## magnesium selenite (Pnma), europium replacing magnesium, in the growth that favours it most
r2SCAN with HSE06 band edges results
remark: further charges may be stable
formation energy with the Fermi level at midgap: 1.50 eV

## calcium metagermanate (I4_1/a), calcium-on-germanium antisite, site 4b at 0 0.25 0.62
r2SCAN with HSE06 band edges results
remark: further charges may be stable
zero-phonon energy for electron capture at a centre of charge -1: 2.88 eV
Franck-Condon shift dFC for capture of an electron by a center of charge -1: 1.44 eV
mean phonon energy ħω for electron capture at q = -1: 57 meV
Huang–Rhys factor (lower bound) for electron capture in the -1 charge state: 25.3
classical CC-diagram barrier to nonradiative electron trapping by a defect of charge -1: 0.36 eV
luminescence band maximum for radiative capture of an electron by the defect with charge -1: 1.44 eV

## Hf0.128W0.872S2 (R3m), chemically disordered alloy
r2SCAN+rVV10 results
remark: The semilocal gap was 0.10 eV narrower at other k-points than at the end members' valleys, so the gap is too wide by about that
formation energy: -0.96 eV atom⁻¹

## calcium pyroniobate (Cmc2_1), (110)-oriented surface, outermost layer CaO, subsurface O, from the bulk band edges
DFT (r2SCAN) results
E_vac − E_CBM: 2.88 eV

## Mg2AsN3 (Cmc2_1), arsenic-on-magnesium antisite
hybrid DFT (HSE06) results
remark: further charges may be stable
transition level ε(3+/+) measured from the VBM: 1.26 eV
transition level ε(3+/+) measured down from the CBM: 2.84 eV
transition level ε(+/-) measured from the VBM: 3.14 eV
transition level ε(+/-) measured down from the CBM: 0.96 eV

## 2H-WS2 (P63/mmc), vacancy of W next to a vacancy of W
hybrid DFT (HSE06) results
binding energy Eb for V_W× + V_W× ⇌ (V_W–V_W)× (energy released on pairing): 2.57 eV

## chalcopyrite-type zinc germanium diphosphide, vacancy on the zinc sublattice
r2SCAN with HSE06 band edges results
remark: further charges may be stable
zero-phonon energy for electron capture at a centre of charge +1: 1.36 eV
Franck-Condon shift dFC for capture of an electron by a center of charge +1: 0.23 eV
mean phonon energy ħω for electron capture at q = +1: 27 meV
Huang–Rhys factor (lower bound) for electron capture in the +1 charge state: 8.5
classical CC-diagram barrier to nonradiative electron trapping by a defect of charge +1: 1.39 eV
luminescence band maximum for radiative capture of an electron by the defect with charge +1: 1.13 eV

## BaGaAlTe4 (P4/nbm), vacancy on the gallium sublattice, in the growth that favours it most
r2SCAN+rVV10 with HSE06 band edges results
remark: further charges may be stable
formation energy with the Fermi level at midgap: 2.05 eV

## Ba2LaBiO6 (C2/m), Mn on Bi's site
r2SCAN with HSE06 band edges results
emission bandwidth at 300 K for electron capture by a center of charge 0: 0.50 eV

## delafossite AgRhO2, fluorine replacing oxygen
r2SCAN with HSE06 band edges results
remark: further charges may be stable
transition level ε(+/0) measured from the VBM: 2.06 eV
transition level ε(+/0) measured down from the CBM: 0.04 eV

## Tb3CuSnS7 (P6_3), vacancy on the tin sublattice
hybrid DFT (HSE06) results
remark: 4f levels left out
transition level ε(2-/4-) measured from the VBM: 1.87 eV
transition level ε(2-/4-) measured down from the CBM: 0.69 eV

## WMoO6 (Amm2), oxygen self-interstitial, in the growth that favours it most
r2SCAN with HSE06 band edges results
formation energy (charge +4, Fermi level at VBM): -1.64 eV
formation energy (charge +3, Fermi level at VBM): -1.37 eV
formation energy (charge +1, Fermi level at VBM): 1.25 eV
formation energy (charge 0, Fermi level at VBM): 2.57 eV
formation energy (charge -2, Fermi level at VBM): 6.59 eV

## LiB6C (Amm2), (011)-oriented surface, outermost layer B, subsurface 2 B and Li, from the bulk band edges
hybrid DFT (HSE06) results
E_vac − E_CBM: 4.00 eV

## B2 ScRu (Pm-3m), (111) surface, ending in half a plane of Ru over Sc
DFT (r2SCAN) results
Ru surface-atom displacement along the outward normal, referenced to the slab center: -0.49 Å

## ZnCrN2 (Pna21), (100) surface, ending in ZnCrN2 over ZnCrN2
DFT (r2SCAN) results
N surface-atom displacement along the outward normal, referenced to the slab center: -0.11 Å
Cr surface-atom displacement along the outward normal, referenced to the slab center: -0.08 Å
Zn surface-atom displacement along the outward normal, referenced to the slab center: -0.33 Å

## KCaF3 (Pnma), interstitial F
r2SCAN with HSE06 band edges results
emission bandwidth at 300 K for electron capture by a center of charge 0: 1.02 eV

## K3MnCrO8 (R3m), manganese-on-chromium antisite
r2SCAN with HSE06 band edges results
remark: further charges may be stable
unpaired-spin count for q = +1: 0.00
unpaired-spin count for q = 0: 1

## iron(II) orthogermanate (I4_1/a), (110)-oriented surface, outermost layer Fe2O4, subsurface Ge, from the bulk band edges
r2SCAN+U results
ionization potential: 5.19 eV

## ScTiNi2Sn2 (R3m), (0001)-oriented surface, outermost layer Sc, subsurface Ni
DFT (r2SCAN) results
work function φ: 3.01 eV

## tetrapotassium cadmium hexachloride (R-3c), (01-12)-oriented surface, outermost layer Cl, subsurface 2 K, from the bulk band edges
r2SCAN+rVV10 results
E_vac − E_CBM: 2.51 eV

## Ba2ZnN2 (I4/mmm), hydrogen interstitial defect
DD-RSH-CAM results
transition level ε(+/0) measured from the VBM: 1.65 eV
transition level ε(+/0) measured down from the CBM: 0.01 eV

## silicon(IV) selenide (P2_1/c), vacancy on the silicon sublattice, site 4e at 0.16 0.15 0.28, in the growth that favours it most
r2SCAN+rVV10 with HSE06 band edges results
remark: further charges may be stable
formation energy with the Fermi level at midgap: 0.96 eV

## CdAsP (I2_12_12_1), (112)-oriented surface, outermost layer Cd, subsurface As, As, Cd and P and, on the other side, outermost layer P, subsurface P and Cd
DFT (r2SCAN) results
avg. surface energy γs: 0.58 J m⁻²
tensile surface stress averaged over both faces and all in-plane directions: 0.8 N/m

## Zn2Ti3O8 (P4332), Zn on Ti's site
r2SCAN with HSE06 band edges results
remark: further charges may be stable
unpaired-spin count for q = 0: 2
unpaired-spin count for q = -1: 1
unpaired-spin count for q = -2: 0.00

## WMn2B4 (Immm), (011) surface, ending in half a plane of W over Mn
DFT (r2SCAN) results
work function φ: 4.29 eV

## layered perovskite strontium pyroniobate (Cmc2_1), neutral vacancy on the oxygen sublattice, site 4a at 0 0.3 0.21, O-rich
DFT (r2SCAN) results
energy of formation: 5.82 eV

## SrHfV2O8 (C2/m), (11-2)-oriented surface, outermost layer O, subsurface O, from the bulk band edges
DFT (r2SCAN) results
ionization potential: 7.95 eV

## K3NbSe4 (Pnma), As on Se's site, site 4c at 0.48 0.25 0.08
hybrid DFT (HSE06) results
remark: further charges may be stable
transition level ε(0/-) measured from the VBM: 1.20 eV
transition level ε(0/-) measured down from the CBM: 1.46 eV

## MgCdTe2 (Pmc2_1), interstitial tellurium (Te_i) diffusion, path: the easiest
HSE06 on a learned potential's paths results
diffusion barrier: 0.27 eV

## Ta2PtS6 (C2/m), (40-1) surface, ending in S over S, Ta, S and Pt
r2SCAN+rVV10 results
work function φ: 5.77 eV

## BaSnSiSe4 (P2_1/m), (100)-oriented surface, outermost layer 2 Se, subsurface Si
r2SCAN+rVV10 results
surface energy σ: 0.34 J m⁻²

## B82-Zr2Al (P63/mmc), neutral Zr vacancy, site 2a at 0 0 0, Zr-rich
DFT (r2SCAN) results
defect formation energy (no ionic relaxation): 2.49 eV
net moment change: 0.0 Bohr magnetons